Zr2TiSiO8 [I-4m2, tetragonal] | r²SCAN (remark: doubtful: it includes the strain energy of another functional's geometry) | formation enthalpy -3.46 eV per atom
BN (boron nitride) [Fmm2, orthorhombic], biaxially strained by -3.6% in the (010) plane | rev-vdW-DF2 | a-axis lattice constant 2.422 Å | cell parameter along the b axis 6.531 Å | c lattice constant 4.188 Å | density 2.488 g/cc | average nearest-neighbor distance ⟨d_NN⟩ 1.397 Å | shortest N–neighbor distance in the first coordination shell 1.397 Å; vs measured: unstrained BN (cubic, zincblende, F-43m): density = 3.48 g/cm³ (theoretical density)
Ag3Cu3Sn2 [Pm, monoclinic], -0.8% [001] uniaxial strain | PBEsol | average DOS within approximately ±0.4 eV of the Fermi level 0.265 states/eV per atom | strain energy E_s 0.266 meV atom⁻¹ | stress along the uniaxial loading direction (positive for tension) -0.591 GPa
Cs2LiAsBr6 [P4/mmm, tetragonal] | PBE (remark: doubtful) | average DOS within approximately ±0.2 eV of the Fermi level 0.161 states/eV per atom
KMgP [P4/nmm, tetragonal], biaxially strained by -1.5% in the (110) plane | HSE06@PBE | calculated E_g (direct) 2.768 eV
VZn3 [Pm-3m, cubic] | SevenNet-0 (machine-learned potential) (remark: without LO-TO splitting) | highest-frequency Γ mode without LO–TO splitting 215 cm^-1
WNiAl3 [I4mm], at 5 GPa | rev-vdW-DF2 | average DOS within approximately ±0.2 eV of the Fermi level 0.620 states/eV per atom
ordered KTa0.5Nb0.5S3 [Pmm2, orthorhombic] | PBEsol (remark: doubtful: it includes the strain energy of another functional's geometry) | formation enthalpy -1.05 eV per atom